Simulation summary

Q: What does PBEsol ΔSCF on r2SCAN+rVV10 geometries give for a surface O atom (bonded to H and Hf, and to Ti of the adsorbate; accepting an H bond from O; 1.7 Å below the adsorbate-free surface's top heavy atom) beside the adsorbed product of the step O-H* + Ti(OiPr)4 → O-Ti(OiPr)3* + iPrOH on amorphous HfO2 with 6.7 OH groups/nm² (adsorbed at a surface density of 0.84 × 10¹⁴ per cm²) (remark: its lab check passed, but had no case like this; one small patch, and a learned potential made the glass; the product may have lower forms)?
A: The O 1s binding energy (referenced to the vacuum level of the adsorbate-free surface, calibrated to one measured line) is 536.25 eV and the O 1s core-level shift with respect to the substrate line is 1.74 eV.

Q: What does r2SCAN ΔSCF on r2SCAN+rVV10 geometries give for an O atom (bonded to C; O-C 1.17 Å; one of 2 alike) of intact adsorbed Mo(CO)6 on clean Pd(111) surface (adsorbed at a surface density of 0.95 × 10¹⁴ per cm²) (remark: its lab check passed, but had no case like this; at best metastable, as a reacted form is lower)?
A: The O 1s binding energy (referenced to the Fermi level, calibrated to one measured line) is 531.32 eV.

Q: What does PBEsol ΔSCF on r2SCAN geometries give for an added O atom (bonded to 2 Hf at 2.10 to 2.29 Å and 3 Mo at 2.19 to 2.27 Å; 1.5 Å outside the electrode's outer plane) at interstitial O (1.5 Å outside the electrode's outer plane) in a stack of m-HfO2(010) clad between Mo(110) electrode layers (remark: atoms' shifts narrowly missed their lab check; one small model of the interface; the oxide's binding energies are probably too high)?
A: The O 1s BE (vs. EF, calibrated to one measured line) is 531.59 eV.

Task: estimate the PBEsol ΔSCF on r2SCAN+rVV10 geometries result for a surface O atom (bonded to 3 La, and to Zr of the adsorbate; 0.1 Å below the adsorbate-free surface's top heavy atom) beside the adsorbed product of the step O-H* + O-Zr(C5H5)(NMe2)2* → (O)2Zr(C5H5)(NMe2)* + HNMe2 (earlier: ZrCp(NMe2)3 binds at O-H and loses NMe2 as HNMe2) on hexagonal La2O3(0001) hydroxylated to 10.0 OH groups/nm² (adsorbed at a surface density of 0.83 × 10¹⁴ per cm²) (remark: its lab check passed, but had no case like this; one of several forms of this termination; the surface is metastable, as it has a lower form; the product may have lower forms; a little less sure, as it converged slowly).
Answer: O 1s binding energy (referenced to the vacuum level of the adsorbate-free surface, calibrated to one measured line) 532.82 eV

Task: estimate the HSE06 ΔSCF on r2SCAN+rVV10 geometries result for a surface O atom (bonded to H and 3 In; 0.8 Å below the adsorbate-free surface's top heavy atom) beside reacted acetic acid (split into C2H3O2 (on In) and H (on O)) on bixbyite (Ia-3) In2O3 with a hydroxylated (111) face carrying bridging OH at an areal density of 3.4 nm⁻² (adsorbed at a surface density of 0.56 × 10¹⁴ per cm²) (remark: other products may be lower).
Answer: O 1s binding energy (referenced to the vacuum level of the adsorbate-free surface, calibrated to one measured line) 536.55 eV and O 1s core-level shift with respect to the substrate line 2.72 eV

Task: estimate the r2SCAN ΔSCF on r2SCAN+rVV10 geometries result for a surface O atom (bonded to 2 Zr, and to Al of the adsorbate; level with the adsorbate-free surface's top heavy atom) beside intact adsorbed AlMe2Cl on clean monoclinic ZrO2(-111) surface (adsorbed at a surface density of 0.75 × 10¹⁴ per cm²) (remark: its lab check passed, but had no case like this).
Answer: O 1s binding energy (referenced to the vacuum level of the adsorbate-free surface, calibrated to one measured line) 535.12 eV, O 1s core-level shift with respect to the substrate line -0.03 eV, initial-state component of the O 1s binding energy shift with respect to the substrate line -0.54 eV and final-state contribution to the O 1s core-level shift relative to the substrate peak 0.51 eV

Task: estimate the r2SCAN ΔSCF on r2SCAN+rVV10 geometries result for an O atom (in HO4Ru; bonded to Ru, and to Si of the surface; O-Ru 2.05 Å, O-surface Si 1.61 Å; one of 2 alike) of reacted RuO4 (split into HO3Ru (with H from the slab, on Si) and O (on Si)) on hydrogen-terminated silicon (110) with one hydrogen atom on each outermost silicon atom (adsorbed at a surface density of 0.80 × 10¹⁴ per cm²) (remark: its lab check passed, but had no case like this; other products may be lower).
Answer: O 1s binding energy (referenced to the vacuum level of the adsorbate-free surface, calibrated to one measured line) 534.00 eV

Task: estimate the r2SCAN ΔSCF on r2SCAN+rVV10 geometries result for an O atom (in C2F3O2; bonded to C; accepting an H bond from O) of reacted CF3COOH (split into C2F3O2 (on Cu) and H (on O)) on clean (111)-oriented Cu2O surface (adsorbed at a surface density of 0.81 × 10¹⁴ per cm²) (remark: its lab check passed, but had no case like this; another termination may be more stable; the surface is metastable, as it has a lower form; includes a rearrangement of the slab; other products may be lower; less sure, as electrons probably drifted into a level that the hole pulls down).
Answer: O 1s binding energy (referenced to the vacuum level of the adsorbate-free surface, calibrated to one measured line) 537.04 eV, O 1s core-level shift with respect to the substrate line 1.31 eV and final-state contribution to the O 1s core-level shift relative to the substrate peak 1.89 eV

Task: estimate the PBEsol ΔSCF on r2SCAN+rVV10 geometries result for a surface O atom (bonded to H and Al, and to Nb of the adsorbate; donating 2 H bonds to O; 0.2 Å above the adsorbate-free surface's top heavy atom) beside intact adsorbed Nb(OEt)5 on hydroxylated α-Al2O3(0001) surface with 15.3 bridging OH groups per nm² (adsorbed at a surface density of 0.73 × 10¹⁴ per cm²) (remark: its lab check passed, but had no case like this).
Answer: O 1s binding energy (referenced to the vacuum level of the adsorbate-free surface, calibrated to one measured line) 535.91 eV and O 1s core-level shift with respect to the substrate line 1.57 eV

Task: estimate the PBEsol ΔSCF on r2SCAN+rVV10 geometries result for a surface O atom (bonded to Ga and 2 In; 3.2 Å below the adsorbate-free surface's top heavy atom) beside the adsorbed product of the step O-H* + O-ZnEt* → (O)2Zn* + C2H6 (earlier: ZnEt2 binds at O-H and loses Et as C2H6) on amorphous InGaZnO4 with 6.9 OH groups/nm² (adsorbed at a surface density of 0.86 × 10¹⁴ per cm²) (remark: its lab check passed, but had no case like this; one small patch, and a learned potential made the glass; the surface is metastable, as it has a lower form; the product may have lower forms).
Answer: O 1s binding energy (referenced to the vacuum level of the adsorbate-free surface, calibrated to one measured line) 534.42 eV and O 1s core-level shift with respect to the substrate line -0.23 eV

Task: estimate the r2SCAN ΔSCF on r2SCAN+rVV10 geometries result for a surface O atom (bonded to 4 Mg, and to Zr of the adsorbate; 0.4 Å above the adsorbate-free surface's top heavy atom) beside intact adsorbed Zr(NMe2)4 on clean (100)-oriented MgO surface (adsorbed at a surface density of 0.71 × 10¹⁴ per cm²) (remark: its lab check passed, but had no case like this).
Answer: O 1s binding energy (referenced to the vacuum level of the adsorbate-free surface, calibrated to one measured line) 534.00 eV, O 1s core-level shift with respect to the substrate line 0.13 eV, initial-state component of the O 1s binding energy shift with respect to the substrate line 0.75 eV and final-state contribution to the O 1s core-level shift relative to the substrate peak -0.62 eV

Q: What does r2SCAN ΔSCF on r2SCAN+rVV10 geometries give for a surface O atom (bonded to Ge, and to In of the adsorbate; level with the adsorbate-free surface's top heavy atom) beside the adsorbed product of the step O-H* + InMe3 → O-InMe2* + CH4 on Ge(100)-(2×1):H,OH with one of each on every dimer and all OH along the same edge of the row (adsorbed at a surface density of 0.78 × 10¹⁴ per cm²) (remark: its lab check passed, but had no case like this; the product may have lower forms)?
A: The O 1s binding energy (referenced to the vacuum level of the adsorbate-free surface, calibrated to one measured line) is 533.91 eV.